crystal & symmetry & method & remark & ΔH_f [eV/atom] & lab value \\
\hline
KInSe2 & P-4m2 & optB88-vdW & - & -0.81 & - \\
Lu3ZrTe4 & Pm-3m, #221 & PET-OMAD-S (machine-learned potential) & - & -0.88 & - \\
BaAl2ZrO6 & I-42m, #121 & PBEsol & - & -3.05 & - \\
MgGeO2 & P4mm, #99 & LDA & - & -1.76 & - \\
cubic ZrO2 & Fm-3m, #225 & MS2 & - & -3.61 & ZrO2 (α, monoclinic, P21/c): formation enthalpy -263.04 kcal/mol (single crystal, 298.15 K) \\
ZrTaC2 & P4/mmm, #123 & PBEsol & - & -0.81 & - \\
Mg6ZnO7 & R-3m, #166 & WC & doubtful: it includes the strain energy of another functional's geometry & -2.77 & - \\
Mn3FeF8 & P2/m & AM05 & - & -2.25 & - \\
MnPS3 & C2/m, #12 & rVV10 & not the ground state & -0.47 & - \\
cubic Rb2SnBr6 & - & PBE & - & -1.36 & - \\
B6P3AsSb2 & Pm & SevenNet-0 (machine-learned potential) & - & -0.02 & - \\
Cd3Zn3S5Se & Cm, #8 & PBEsol & - & -0.69 & - \\